compound; symmetry; system; functional; remark; result
RuCp2 adsorbed on GaAs(110), with one OH on each top Ga and one H on each top As; -; coverage 0.74 per nm², intact; ωB97M-V//r²SCAN+rVV10; "not checked against measurements; the surface is metastable, as it has a lower form"; adsorption energy, defined as E(adsorbate/surface) − E(surface) − E(free adsorbate) -0.69 eV
wet-etch step in which aqueous OH⁻ with N(CH3)4⁺ cleaves the Ge-Ge bond of GeH(OH)2-GeH3 (cluster model of Ge); -; 3 additional explicit water molecules, 1 M preassociated etchant, associative pathway; ωB97M-V/SMD//B3LYP-D4; this method missed its lab check; electronic energy of the post-reaction complex with respect to the separated reactants -61.7 kJ mol⁻¹
bare GaN (10-10) substrate; -; "C atom (bonded to 3 H and Pt; C-Pt 2.07 Å) of intact adsorbed Pt(MeCp)Me3, at a coverage of 1.01/nm²"; r²SCAN+rVV10; "partly dissociated, with a bond stretched by over 18%; at best metastable, as a reacted form is lower"; "distance from C to its nearest bonded H neighbour 1.09 angstrom; C-H bond length (max) 1.10 angstrom; perpendicular height above the outermost heavy atom of the adsorbate-free substrate 2.2 angstrom"
short-circuited NbN(111)/Hf0.5Zr0.5O2(001)/NbN(111) capacitor with a polar Pca2_1 film and Nb-terminated electrodes; -; 8 cation planes thick, ordered alloy, rock-salt NbN strained to fit the film, abrupt single-domain model, polarization counted from cubic fluorite, polarized from bottom to top, with one O moved from the film's outermost layer into the electrode at the top interface, one per 79 Å², neutral cell; spin-polarized r²SCAN+rVV10 on geometries relaxed without spin; "the same calculation in r2SCAN+rVV10 missed its lab check; an electrode reconstructed; includes a change in the film far from the defect"; energy to transfer that O atom into the electrode 2.46 eV
amorphous In-Zn mixed oxide with a molar In-to-Zn ratio of 2:1; -; "Zn atom (bonded to 4 O; to 5 O without the defect; 3.89 Å from the defect) at interstitial H (charge +1; as a hydroxyl; nearest metals In at 2.6 Å, In at 2.7 Å, In at 2.8 Å, In at 2.9 Å and In at 3.0 Å)"; r2SCAN; "not checked against measurements; a learned potential made the glass; without the cell's charged background, about 0.2 eV higher per unit of positive charge; with the core hole its sign may differ"; "initial-state contribution to the Zn 1s binding energy shift from the average over Zn atoms in the defect-free film 0.34 eV; initial-state chemical shift of the Zn 1s XPS binding energy from the same atom's defect-free value 0.12 eV"
amorphous phase of In-Ga-Zn-O with 1:1:2 cation stoichiometry; -; "O atom (neighbours Zn at 1.91 Å (which has 3 O), Ga at 1.92 Å (4 O), In at 2.22 Å (6 O), Zn at 2.30 Å (3 O); 2.72 Å from the defect) at an O vacancy holding one H (charge -1; as H on metal; the missing O was bonded to 1 In and 3 Zn; nearest metals Zn at 1.7 Å, In at 1.8 Å, Zn at 2.2 Å, Zn at 2.5 Å and Zn at 3.5 Å)"; r2SCAN; "not checked against measurements; a learned potential made the glass; it may ionize in a larger cell; metals trap two of the electrons, and in HSE06 such forms are almost never as stable as charge +1; without the cell's charged background, about 0.2 eV higher per unit of positive charge; with the core hole its sign may differ"; "initial-state contribution to the O 1s binding energy shift from the average over O atoms in the defect-free film 0.44 eV; initial-state chemical shift of the O 1s XPS binding energy from the same atom's defect-free value 0.30 eV"
the reactant complex of the gas-phase protolysis Hf(CH3O)I3 + CH3OH → Hf(CH3O)2I2 + HI; -; singlet; PBE0-D3(BJ)//ωB97X-D3(BJ); not checked against measurements; ΔH(298 K) relative to separated reactants -79.6 kJ mol⁻¹
single interstitial Ru atom in a-Y2O3; -; E_F at midgap; PBEsol on r²SCAN geometries; "not checked against measurements; a learned potential made the glass"; most stable charge state 2 e
reaction 2 Co(tmeda)Cl2(g) + 13 AlH3(N(CH3)3)(g) → Co2Al9(s) + 4 AlCl(g) + 13 N(CH3)3(g) + 4 C2H4(g) + 4 HCN(g) + 51/2 H2(g); -; tmeda: tetramethylethylenediamine; rev-vdW-DF2; this method missed its lab check, putting depositions too far uphill; "reaction energy (electronic) 10.08 eV; reaction Gibbs energy at 200 °C with all gaseous species at partial pressures of 1 bar -15.31 eV; reaction Gibbs energy at 300 °C with all gaseous species at partial pressures of 1 bar -19.95 eV; reaction Gibbs energy at 400 °C with all gaseous species at partial pressures of 1 bar -24.63 eV"
SiO2 on 4H-SiC(11-20); -; "Si atom (bonded to 3 O at 1.61 to 1.72 Å and 1 C at 1.79 Å; 3.0 Å from the defect's centre; 0.4 Å into the amorphous SiO2 from the interface) at Si on C's site (charge +2; 2.6 Å into the 4H-SiC from the interface) in a stack"; PBEsol ΔSCF on HSE06 geometries; "atoms' shifts narrowly missed their lab check; one small model of the interface; includes a wider rearrangement of the stack; atoms move off their sites; the frozen core made Si's shifts 12% too large in test molecules"; contribution of final-state screening to the silicon 2p XPS shift compared with the same atom without the defect 0.45 eV
amorphous phase of In-Ga-Zn-O with 1:1:4 cation stoichiometry; -; "In atom (with a share of the trapped electrons; neighbours O at 2.06, 2.09 and 2.13 Å; nearest metal Zn at 2.72 Å; 1.82 Å from the defect) at an O vacancy holding one H (charge -1; as H on metal; the missing O was bonded to 1 In and 2 Zn; nearest metals Zn at 1.6 Å, Zn at 1.8 Å, In at 1.8 Å, Zn at 2.8 Å and In at 2.9 Å)"; r²SCAN ΔSCF; "not checked against measurements; a learned potential made the glass; metals trap two of the electrons, and in HSE06 such forms are almost never as stable as charge +1; without the cell's charged background, about 0.2 eV higher per unit of positive charge"; In 3d core-level binding energy shift relative to the In average in the defect-free film -0.56 eV
bare InAs(110) surface; -; neutral Be atom on In's site, 1.57 nm² simulation cell; r²SCAN+rVV10; -; "Bader charge of the Be atom in the top atomic layer 1.57 e; Bader charge of the Be atom in the second atomic layer 1.57 e; third-layer Be Bader charge 1.57 e; net Bader charge on the Be atom, fourth atomic layer 1.57 e; net Bader charge on the Be atom in the sixth atomic layer 1.57 e"
gas-phase dissociation NbCl5(py) → NbCl5 + pyridine; -; py: pyridine; r²SCAN-D4//ωB97X-D3(BJ); not checked against measurements; dissociation energy at 0 K 1.10 eV
SiHCl3 adsorbed on Si-terminated tetragonal MoSi2(112) precovered with 4.0 PF3 per nm²; -; 1.24 nm² cell; r²SCAN+rVV10//rev-vdW-DF2; "the same calculation in rev-vdW-DF2 missed its lab check on clean surfaces; an adsorbed state may be short-lived; the layer has a lower arrangement that the search missed; the search may have missed a lower arrangement of the layer"; "energy of adsorption (negative = exothermic) -0.53 eV; adsorption energy penalty vs. the clean surface (positive = weaker binding) -0.12 eV"
β-Si3N4(0001) surface terminated with 6.0 NH2 and 6.0 NH per nm²; -; "band of the wag of NH2 bonded to Hf and Si (the lower in wavenumber of 2 such; one mode per cell) at the reacting site after the step N-HfCl2(NH2)* + NH3 → N-HfCl(NH2)2* + HCl (earlier: HfCl4 binds at N-H and loses Cl as HCl, then NH3 replaces the grafted group's Cl with NH2, releasing HCl), slab model with a cell area of 1.5 nm²"; PBEsol; "such values missed their lab check in r2SCAN+rVV10; the product may have lower forms"; harmonic frequency 816 cm^-1
SiO2(101) (α-cristobalite, 4.9 single silanols/nm²); -; "band of the Si-O stretch of OH bonded to Si (the higher in wavenumber of 2 such; one mode per cell) at the reacting site after the step O-Ru(C5H5)(CO)2* + H2O → O-Ru(OH)(CO)2* + CpH (earlier: RuCpEt(CO)2 binds at O-H and loses Et as C2H6), slab model with a cell area of 1.6 nm²"; r²SCAN+rVV10; the product may have lower forms; "mean length of the bonds involved in the stretch 1.612 angstrom; interatomic force constant along the bond axis, from the Cartesian Hessian 27.8 eV/Å²"
4H-silicon carbide; -; complex formed by substitutional germanium on the silicon site and substitutional boron on the silicon site (Ge_Si–B_Si), 4H polytype, -1 charge state, Si site with 4 C neighbors at 1.89–1.90 Å; r2SCAN; such values missed their lab check; "C 1s binding energy shift relative to defect-free bulk in the initial-state approximation (single atom 1.1 Å from the defect centre) -0.40 eV; initial-state C 1s core-level binding-energy shift relative to the perfect crystal, averaged over 2 atoms 2.3 Å from the defect center -0.56 eV; initial-state C 1s core-level binding-energy shift relative to the perfect crystal, averaged over 2 atoms 2.5 Å from the defect center -0.29 eV; initial-state Si 2p core-level binding-energy shift relative to the perfect crystal, averaged over 4 atoms 2.6 Å from the defect center -0.51 eV; C 1s binding energy shift relative to defect-free bulk in the initial-state approximation (single atom 3.1 Å from the defect centre) -0.58 eV; C 1s binding energy shift relative to defect-free bulk in the initial-state approximation (single atom 3.3 Å from the defect centre) -0.21 eV"
wurtzite BeO; P63mc; interstitial H next to interstitial H, charge 0, C3v symmetry, atom: the other of the defect's two H, with 1 H as neighbours; r2SCAN; -; "ω_E (stiffest axis, all other atoms clamped) 3565 cm^-1; Einstein-oscillator wavenumber ν̃_E for one atom vibrating along its second-stiffest axis in an otherwise rigid lattice 998 cm^-1; lowest vibrational wavenumber from the single-atom partial Hessian (all other atoms frozen) 995 cm^-1"
amorphous Ga-Zn oxide (Ga:Zn = 1:1); -; "O atom (bonded to 1 Ga and 2 Zn; 2.91 Å from the defect) at an O vacancy holding one H (charge +1; as H on metal; the missing O was bonded to 1 Ga and 3 Zn; nearest metals Ga at 1.9 Å, Zn at 2.1 Å, Zn at 2.7 Å, Ga at 2.8 Å and Zn at 3.1 Å)"; HSE06 on r²SCAN geometries; "such values missed their lab check; a learned potential made the glass"; ¹⁷O quadrupole coupling constant (C_Q) 4.01 MHz
the reaction RhCl(CO)2* → Rh(CO)2* + Cl* on Rh(211) precovered with 7.5 O per nm²; -; 1.07 nm² cell; rev-vdW-DF2; "this method missed its lab check on clean surfaces' barriers; the layer rearranges into a higher form than its reference, and a lower one may exist; the barrier may be too high, as the path starts above the reactants' lowest state"; activation barrier relative to the adsorbed reactant 0.32 eV
tetragonal TiTaN2; I41/amd, #141; silver diffusing by the vacancy mechanism, ordered alloy, substitutional on the N site, paired with a N vacancy; optB86b-vdW on r²SCAN geometries; the same calculation in r2SCAN missed its lab check; Q at fixed vacancy concentration 2.25 eV
amorphous In-Zn mixed oxide with a molar In-to-Zn ratio of 1:1; -; "In atom (neighbours O at 2.05, 2.11, 2.12, 2.22 and 2.41 Å; nearest metal Zn at 3.01 Å; 2.38 Å from the defect) at interstitial H (charge +1; as a hydroxyl; nearest metals In at 2.4 Å, Zn at 2.4 Å, In at 2.7 Å, Zn at 2.7 Å and In at 2.7 Å)"; HSE06 ΔSCF on r²SCAN geometries; "not checked against measurements; a learned potential made the glass; without the cell's charged background, about 0.2 eV higher per unit of positive charge"; In 3d core-level binding energy shift relative to the In average in the defect-free film 0.33 eV
an O vacancy near the interface of amorphous SiO2 on β-Ga2O3(-201); -; 3.0 Å into the amorphous SiO2 from interface 1, at a site bonded to 2 Si; HSE06; "one site in one model; one charge is only metastable; not converged with the cell's size; this method missed its lab check; includes rebonding"; ΔQ = (Σ m_i ΔR_i²)^½ between charge states +2 and +1 18.5 amu^½ Å
S at a subsurface interstitial site of Nb(110); -; S coverage of 1.6 atoms/nm², most favorable site at most 2.15 Å beneath the surface; BEEF-vdW on rescaled rev-vdW-DF2 geometries; "the same calculation in rev-vdW-DF2 missed its lab check on pure metals; a host atom moved far off its site"; "S absorption energy relative to H2S(g) − H2(g) (negative if exothermic) -0.58 eV; relative energy (on-surface sulfur taken as zero) 2.63 eV"